DFT results

Calculations on C7H10BrNO4S (P-1) with r²SCAN+rVV10 yield a mean Bader effective charge Q_B of C of 0.03 e, a mean Bader effective charge Q_B of H of 0.26 e, a mean Bader effective charge Q_B of O of -1.39 e, a mean Bader effective charge Q_B of N of -1.21 e, a mean Bader effective charge Q_B of S of 4.05 e and a mean Bader effective charge Q_B of Br of -0.09 e.